r²SCAN-L gives Pd2Ag2Zn (I4/mmm) a D(E) averaged from about 0.2 eV below to about 0.2 eV above EF of 0.244 states/eV per atom.
HSE06 predicts that Mg2RuAl (P6_3/mmc) has a D(E) averaged from about 0.2 eV below to about 0.2 eV above EF of 0.475 states/eV per atom.
WC gives V2Sn (I4/mmm) a D(E) averaged from about 0.2 eV below to about 0.2 eV above EF of 0.699 states/eV per atom and a ⟨vF⟩ of 3.162 10⁵ m/s.
vdW-DF2 gives Al2Si (P4/nmm) (on the lattice of Mg2Si) a D(E) averaged from about 0.2 eV below to about 0.2 eV above EF of 0.454 states/eV per atom.
r2SCAN gives Ba2CoZnN (P4/mmm) a D(E) averaged from about 0.2 eV below to about 0.2 eV above EF of 0.528 states/eV per atom, an isotropic shear modulus μ (Hill approximation) of 29.32 GPa, an E_Hill of 75.20 GPa, an elastic modulus C11 of 97.07 GPa, an elastic modulus C12 of 23.05 GPa and an elastic modulus C13 of 20.35 GPa.
optB88-vdW predicts that HfSeTe (P3m1) (+2.4% uniaxial strain along [11-20]) has a D(E) averaged from about 0.2 eV below to about 0.2 eV above EF of 0.187 states/eV per atom.
r2SCAN predicts that BaTiAs2 (P6_3/mmc) (+3.6% biaxial strain in the (0001) plane, other dimensions held) has a D(E) averaged from about 0.2 eV below to about 0.2 eV above EF of 0.265 states/eV per atom, an energy relative to the unstrained structure of 26.55 meV atom⁻¹ and a half-trace of the in-plane stress tensor (compression negative) of 4.445 GPa.
HSEsol gives TiCu2Sn (P4/mmm) (on the lattice of TiCu2Ge) a D(E) averaged from about 0.2 eV below to about 0.2 eV above EF of 0.307 states/eV per atom and a ⟨vF⟩ of 5.986 10⁵ m/s.
r2SCAN gives FeIr7 (Fm-3m) (remark: not the ground state; doubtful) a D(E) averaged from about 0.2 eV below to about 0.2 eV above EF of 0.700 states/eV per atom.
r2SCAN gives Ta4Nb5 (P-3m1) a D(E) averaged from about 0.2 eV below to about 0.2 eV above EF of 1.353 states/eV per atom.
HSEsol gives PdNiAuSn (I-4m2) a D(E) averaged from about 0.2 eV below to about 0.2 eV above EF of 0.362 states/eV per atom and a ⟨vF⟩ of 9.737 10⁵ m/s.
r2SCAN gives In2Al3AsBi4 (R3m) (on the lattice of In2Al3AsSb4) a D(E) averaged from about 0.2 eV below to about 0.2 eV above EF of 0.040 states/eV per atom.